Calculated properties

DFT-LDA predicts that 15R-zinc sulfide has an E − E(P63mc) of 0.43 meV/atom. DFT-LDA predicts that 3C-silicon carbide (#216) (remark: doubtful: it includes the strain energy of another functional's geometry) has an E − E(P63mc) of 0.82 meV/atom. DFT-LDA gives SnS2 (I-42d) (remark: doubtful: it includes the strain energy of another functional's geometry) an E − E(P63mc) of 134.2 meV/atom.